RPBE gives neutral interstitial Zr in ordered Hf0.25Zr0.5Ti0.25O2 in I-4, #82 (24-atom host supercell, chemical potentials taken from the elemental phases) (remark: doubtful: it includes the strain energy of another functional's geometry) a ΔE_f of 2.75 eV.